DFT results

## LaNiO6Cl in #149
r²SCAN+rVV10 results
remark: not the ground state; doubtful
mean electron mass: 1.25 electron masses